At the optB86b-vdW level, cubic europium(II) fluoride shows an elastic constant C33 of 116 GPa, an elastic constant C44 of 29.0 GPa and an elastic constant C66 of 29.0 GPa. Measurements on it find a C44 of 29.91 GPa (single crystal). According to HSE, DyVO4 (I41/amd) has an elastic constant C33 of 332 GPa, an elastic constant C44 of 50.4 GPa and an elastic constant C66 of 19.2 GPa. In experiments on it, the C66 is 15 GPa (tetragonal I4_1/amd, 298 K, Brillouin scattering).